Computed values

the reaction Co(CH3N(CH2)CH2CH2N(CH3)CH3)* → Co* + CH3N(CH2)CH2CH2N(CH3)CH3* on Al/Co-terminated CoAl(110) precovered with 4.4 AlCl per nm², 0.91 nm² cell; harmonic transition-state theory on rev-vdW-DF2 (remark: this method missed its lab check on clean surfaces' barriers; a lower path may have been missed; DFT didn't follow the whole path); log10 of the forward rate coefficient in s⁻¹ at 200 °C -1.0; log10 of the forward rate coefficient in s⁻¹ at 300 °C 1.4; log10 of the forward rate coefficient in s⁻¹ at 400 °C 3.1; lg(k_rev/s⁻¹) at 300 °C, site-normalised, unit coverages 2.3
H transfer to the surface (SiHCl3* → SiCl3* + H*) on the Si-terminated (112) slab of tetragonal MoSi2 with a preadsorbed Cl layer of 8.1 atoms nm⁻², simulation cell of 1.24 nm² in the surface plane; harmonic transition-state theory on r2SCAN+rVV10//rev-vdW-DF2 (remark: the same calculation in rev-vdW-DF2 missed its lab check on clean surfaces' barriers; the surface itself rearranges; the layer has a lower arrangement that the search missed; the layer rearranges into a higher form than its reference, and a lower one may exist; may include a further rebuilding of the surface; may be too fast, as any rise to the separated fragments isn't counted); log10 of the forward rate coefficient in s⁻¹ at 200 °C -13.6; log10 of the forward rate coefficient in s⁻¹ at 300 °C -9.1; log10 of the forward rate coefficient in s⁻¹ at 400 °C -6.0
reaction Ru(acac)2(CO)2* → Ru(acac)2(CO)* + CO* on Al-terminated RuAl(100) precovered with 11.2 H per nm², 1.61 nm² cell, acac: acetylacetonate; harmonic transition-state theory on optB88-vdW//rev-vdW-DF2 (remark: the same calculation in rev-vdW-DF2 missed its lab check on clean surfaces' barriers; may be too fast, as any rise to the separated fragments isn't counted); log10 of the forward rate coefficient in s⁻¹ at 200 °C 2.9; log10 of the forward rate coefficient in s⁻¹ at 300 °C 4.8; log10 of the forward rate coefficient in s⁻¹ at 400 °C 6.1
reaction iPr-amd* → CH3CH(CH3)NC(CH2)NCH(CH3)CH3* + H* on Al/Cu-terminated η2-CuAl(001) (axes b < c < a), iPr-amd: N,N'-diisopropylacetamidinate; harmonic transition-state theory on RPBE//rev-vdW-DF2; log10 of the forward rate coefficient in s⁻¹ at 200 °C -3.9; log10 of the forward rate coefficient in s⁻¹ at 300 °C -1.0; log10 of the forward rate coefficient in s⁻¹ at 400 °C 1.1; lg(k_rev/s⁻¹) at 300 °C, site-normalised, unit coverages 5.0
reaction MoHCp(CO)3* → MoCp(CO)3* + H* on Mo(110) precovered with 9.1 NH per nm², simulation cell of 1.75 nm² in the surface plane; harmonic transition-state theory on optB88-vdW//rev-vdW-DF2 (remark: the same calculation in rev-vdW-DF2 missed its lab check on clean surfaces' barriers; an adsorbed state may be short-lived; it may split as it lands; the layer has a lower arrangement that the search missed; no saddle was found on the path; may be too fast, as any rise to the separated fragments isn't counted); log10 of the forward rate coefficient in s⁻¹ at 200 °C 10.5; log10 of the forward rate coefficient in s⁻¹ at 300 °C 11.1; log10 of the forward rate coefficient in s⁻¹ at 400 °C 11.5
reaction Sc(N(CH3)2)3* → Sc(N(CH3)2)2* + N(CH3)2* on Al/Sc-terminated Al3Sc(111) precovered with 10.3 Sc per nm², simulation cell of 2.03 nm² in the surface plane; harmonic transition-state theory on optB88-vdW//rev-vdW-DF2 (remark: the same calculation in rev-vdW-DF2 missed its lab check on clean surfaces' barriers; may be too fast, as any rise to the separated fragments isn't counted); log10 of the forward rate coefficient in s⁻¹ at 200 °C 5.5; log10 of the forward rate coefficient in s⁻¹ at 300 °C 6.7; log10 of the forward rate coefficient in s⁻¹ at 400 °C 7.6; log10 of the reactive sticking probability at 300 °C 0.0
surface reaction Ru(acac)3(ads) → Ru(acac)2(ads) + acac(ads) on Ru(0001) at an initial O coverage of 5.0 nm⁻², 1.59 nm² cell, acac: acetylacetonate; harmonic transition-state theory on RPBE//rev-vdW-DF2 (remark: the barrier may be far too high, as the path may not begin at the reactant's lowest pose; DFT didn't follow the whole path; may be too fast, as any rise to the separated fragments isn't counted; the reactant is unbound in this method, so this means little); log10 of the forward rate coefficient in s⁻¹ at 200 °C 2.6; log10 of the forward rate coefficient in s⁻¹ at 300 °C 4.3; log10 of the forward rate coefficient in s⁻¹ at 400 °C 5.6
elementary step CH3CNHCH* → CH3CNCH* + H* at the Co/Si-terminated (110) surface of CoSi2; harmonic transition-state theory on rev-vdW-DF2 (remark: this method missed its lab check on barriers); log10 of the forward rate coefficient in s⁻¹ at 200 °C 1.9; log10 of the forward rate coefficient in s⁻¹ at 300 °C 4.0; log10 of the forward rate coefficient in s⁻¹ at 400 °C 5.4; lg(k_rev/s⁻¹) at 300 °C, site-normalised, unit coverages 3.3